Computed values

beryllium-doped GaAs with a dopant concentration of 10^20.7 cm⁻³, annealed at 550 °C after growth at 1000 °C, an anion share of 0.65 and a hydrogen partial pressure of 10^−1 bar | HSE (33% exact exchange) with charged-cell correction | acceptor depth 0.0205 eV
sodium-doped Cu2O with a dopant concentration of 10^15 cm⁻³, grown at 670 °C and anion share 0.4 | VASP (PBEsol with hybrid band edges) | acceptor depth 0.145 eV